Computed values

When the reaction Cl* + H* → HCl(g) (recombinative desorption) with one atom from each of two neighbouring top atoms that aren't dimerised (GeH-Cl and GeH-H) on H/Si(001)-(2×1), H-covered everywhere but the reaction site (2.36 nm² surface cell) is calculated with transition-state theory on r2SCAN+rVV10 (remark: this method missed its lab check on barriers; a higher saddle may lie on the way; a lower path may exist; the surface rearranged as it relaxed), the base-10 logarithm of the barrier-crossing rate constant in s⁻¹ at 400 °C is 0.7, the base-10 logarithm of the barrier-crossing rate constant in s⁻¹ at 600 °C is 3.5, the base-10 logarithm of the barrier-crossing rate constant in s⁻¹ at 800 °C is 5.3 and the base-10 logarithm of the barrier-crossing rate constant in s⁻¹ at 1000 °C is 6.5.